Calculated properties

At the BEEF-vdW level, Pb$_{2}$SSe$_{2}$Sn$_{2}$Te (Pmm2, no. 25) shows a mixing energy relative to Pb$_{2}$Sn$_{2}$S$_{3}$Te and Pb$_{2}$Sn$_{2}$Se$_{3}$Te in the Pmm2 structure of -2.607 meV atom⁻¹.